| Crystal | System | Method | Remark | Quadrupole coupling C_Q of ¹⁷O [MHz] | Field-gradient asymmetry η |
|---|---|---|---|---|---|
| amorphous InGaZnO4 of low density (4.75 g/cm³) | O atom (neighbours Ga at 1.85 Å (which has 5 O), Zn at 1.88 Å (4 O), In at 2.09 Å (5 O); 2.77 Å from the defect) at an O vacancy holding one H (charge -1; as H on metal; the missing O was bonded to 2 In and 1 Ga; nearest metals Ga at 1.9 Å, In at 2.0 Å, In at 2.2 Å, Zn at 3.3 Å and Zn at 3.4 Å) | LAK on r2SCAN geometries | such values missed their lab check; a learned potential made the glass; the structure isn't a minimum in HSE06; metals trap two of the electrons, and in HSE06 such forms are almost never as stable as charge +1 | 4.67 | 0.57 |